Computed values

Compound & System & Method & Remark & Defect segregation energy with respect to bulk NiAl (negative = bound) [eV] \\
\hline
diffusion of the pair of substitutional P and a vacancy on Ni sites along the Σ5 (310)[001] symmetric tilt grain boundary in CsCl-type NiAl & - & r²SCAN & not checked against measurements & -2.28 \\
diffusion of the interstitial C along the coincidence interface of NiAl(110) with Si-terminated 3C-SiC(111) & 10:14 coincidence cell, rotation angle 10.9°, SiC strained by 1.4% and -0.6% & r²SCAN & this method missed its lab check; an idealized interface & -2.25 \\